Calculated properties

| compound | case | theory | remark | log10(R_Si3N4/R_SiO2) for uptake at 250 °C | log10(R_Si3N4/R_SiO2) for uptake at 400 °C |
|---|---|---|---|---|---|
| amorphous Si3N4 with 4.3 NH2 and 4.3 NH per 100 Å² versus amorphous SiO2 with 4.1 OH per 100 Å² | initial uptake of MoCl5 after the inhibitor acetylacetone (enol) (100 Pa; a full layer wherever it stays), under 10 Pa of precursor | transition-state theory on HSE06-D3(BJ)//r²SCAN+rVV10 (no better than guessing on published processes) | r2SCAN+rVV10 missed its lab check on sticking probabilities; first steps on ideal surfaces, not a film's selectivity; one patch of a glass that a learned potential made; the slab has a lower form; this approach missed its lab check on selectivity; uptake on Si3N4 may be too high; uptake on SiO2 may be too low | 0.3 | 1.1 |